Task: estimate the vdW-DF-cx result for In3GaN2As2 (Amm2) (remark: doubtful: it includes the strain energy of another functional's geometry).
Answer: formation energy 0.1 eV/atom

Q: What does PET-OMAD-S (machine-learned potential) give for delafossite CuGaO2?
A: The shear modulus (Hill average) is 55.63 GPa, the Young's modulus (Hill average) is 149.8 GPa, the elastic constant C11 is 234.8 GPa, the elastic constant C12 is 87.73 GPa, the elastic constant C13 is 102.3 GPa and the elastic constant C33 is 487.4 GPa.

Task: estimate the PBEsol result for Cd2Ge2PAs3 (C2) (remark: without LO-TO splitting).
Answer: highest zone-center phonon frequency 350 cm-1

Q: What does LDA give for MgHgZnTe3 (P2)?
A: The volume is 28 Å³/atom.

Task: estimate the r²SCAN result for AuAg2Zn (I-4m2).
Answer: volume 17 Å³/atom

Task: estimate the PBEsol result for InAl5P3N3 (P3m1).
Answer: formation energy -0.5 eV/atom

Task: estimate the PET-OMAD-S (machine-learned potential) result for Nb10SnPb (C2/m) ([100] axis strained uniaxially by -2.25%).
Answer: lowest optical phonon at the zone centre (negative if imaginary) 68.46 cm⁻¹

Q: What does r²SCAN give for Sr2Ag3 (Immm) (in the Sr2Pd3 lattice)?
A: The density of states within about 0.2 eV of the Fermi level is 0.515 states/eV per atom.

Q: What does LDA give for InAl4Sb5 (I-4)?
A: The volume is 29 Å³/atom.

Q: What does PET-OMat-S (machine-learned potential) give for Ga2AlAsSb2 (P3m1) ([0001] axis strained uniaxially by +2.25%)?
A: The energy relative to the unstrained cell is 4.137 meV/atom and the uniaxial stress, positive in tension is 2.082 GPa.

Q: What does vdW-DF-cx give for SrCr2C2 (I4/mmm) ((001) in-plane biaxial strain of -1%)?
A: The net magnetic moment is 0.2 μB/atom.

Q: What does GFN1-xTB (tight binding) give for In2GaAlP4 (P3m1) (at 2 GPa) (remark: without LO-TO splitting)?
A: The highest zone-center phonon frequency is 397 cm-1.

Task: estimate the PBEsol result for NaNiTiS4 (Cm) (at 2.5 GPa).
Answer: lattice constant a 13.45 Å, lattice constant b 3.358 Å, lattice constant c 5.560 Å, density 3.454 g/cm³, mean distance to the nearest neighbour 2.352 Å and mean distance from the Ni site to its 6 nearest neighbours 2.316 Å

Task: estimate the HSE06 result for SrBiAsO6 (P312) ((0001) in-plane biaxial strain of +2.4%) (remark: without LO-TO splitting).
Answer: highest zone-center phonon frequency 668 cm-1

Task: estimate the SevenNet-l3i5 (machine-learned potential) result for MnRuP4 (P2/m).
Answer: formation energy -0.5 eV/atom

Q: What does BEEF-vdW give for MgInZn2 (Cmmm) (remark: doubtful: it relaxed to a cell whose proportions differ from the given one's by over 8%)?
A: The volume is 20 Å³/atom.